DFT results

| Crystal | Space group | Case | Theory | Remark | Result |
|---|---|---|---|---|---|
| C₂GeSi₅ | P3m1, trigonal | - | AM05 | doubtful: it includes the strain energy of another functional's geometry | formation energy 0.35 eV/atom |
| AgLiO₄Sr₂ | P4/mmm, tetragonal | uniaxially strained by -1.5% along [001] | MACE-MPA-0+D3(BJ) (machine-learned potential) | - | volume 13.9 Å³/atom |